amorphous Al2O3 on amorphous InGa3Zn2O8, O atom (bonded to 3 Al at 1.74 to 1.99 Å; 2.5 Å from the defect's centre; 5.3 Å into the amorphous Al2O3 from the interface) at an O vacancy (charge +2; 5.2 Å into the amorphous Al2O3 from the interface) in a stack by HSE06 ΔSCF (remark: atoms' shifts narrowly missed their lab check; one small model of the interface) -> core-level shift (CLS) of O 1s from its mean binding energy inside the pristine (defect-free) amorphous Al₂O₃ 0.33 eV
(1̄11)-oriented monoclinic HfO₂ after surface hydroxylation (2.3 × 10¹⁴ terminal and 2.3 × 10¹⁴ bridging OH groups/cm²), S atom (bonded to O and Cl, and to O of the surface; accepting an H bond from O) of intact adsorbed SOCl2, adsorbate coverage of 0.76 per nm² by HSE06 ΔSCF on r²SCAN+rVV10 geometries (remark: not checked against measurements; partly dissociated, with a bond stretched by over 18%; at best metastable, as a reacted form is lower; less sure, as electrons probably drifted into a level that the hole pulls down) -> S 2p3/2 core-level shift relative to S bonded to O and 2 Cl in gas-phase SOCl₂ -2.26 eV
gaseous LaCl2(NCO), name: dichloro(isocyanato)lanthanum by G0W0@ωB97X-D3(BJ)//ωB97X-D3(BJ) (remark: not checked against measurements) -> binding energy of occupied level 1 counted down from the HOMO, degenerate levels counted once 10.8 eV, binding energy of occupied level 2 counted down from the HOMO, degenerate levels counted once 11.5 eV, binding energy of occupied level 3 counted down from the HOMO, degenerate levels counted once 11.8 eV, binding energy of occupied level 4 counted down from the HOMO, degenerate levels counted once 12.1 eV, binding energy of occupied level 5 counted down from the HOMO, degenerate levels counted once 12.3 eV, binding energy of occupied level 6 counted down from the HOMO, degenerate levels counted once 15.1 eV
α-cristobalite SiO₂(101) with a single-silanol density of 4.9 nm⁻², gain peak (mostly the O-H stretch of weakly hydrogen-bonded OH bonded to Si; the higher in wavenumber of 2 such) in the infrared difference spectrum (after less before, reacting groups only, field normal to the surface, 20 cm-1 line width) of the step Zn-O-H* + HfCl4 → Zn-O-HfCl3* + HCl (earlier: ZnMe2 binds at O-H and loses Me as CH4, then H2O replaces the grafted group's Me with OH, releasing CH4), 1.6 nm² supercell by r²SCAN+rVV10 (remark: not checked against measurements; the product may have lower forms) -> IR intensity gain per cell, expressed as a single line of equal peak height 1.5 km/mol